First-principles data

compound & space group & functional & modulus of elasticity in shear [GPa] & modulus of elasticity [GPa] \\
\hline
BaPbLa2Ga2O8 & P-1 & r²SCAN & 44 & 114 \\